{"formula": "reaction H2* → 2 H* on Ir(111) precovered with 1.2 (MeCp) per nm²", "case": "1.61 nm² cell", "xc": "r2SCAN+rVV10//rev-vdW-DF2", "remark": "the same calculation in rev-vdW-DF2 missed its lab check on clean surfaces' barriers; a stray imaginary mode, so a lower structure may lie near; the saddle is mainly another motion than the bond's breaking; the clean surface's cell may differ in width; the clean surface's value is doubtful", "E_TS(covered) − E_TS(clean), both relative to the gas phase [eV]": 0.04}
{"formula": "hydrogen-assisted abstraction MoO2Cl2* + H* → MoO2Cl* + HCl* on Mo(110) precovered with 5.3 H per nm²", "case": "1.12 nm² cell", "xc": "rev-vdW-DF2", "remark": "this method missed its lab check on clean surfaces' barriers; only an estimate, as no saddle converged; the clean surface's value is doubtful", "E_TS(covered) − E_TS(clean), both relative to the gas phase [eV]": 0.40}